First-principles data

Within MACE-MPA-0 (machine-learned potential), Ag3InAl2Se6 [I-4, #82] is found to have a formation energy from the elements of -0.57 eV/atom.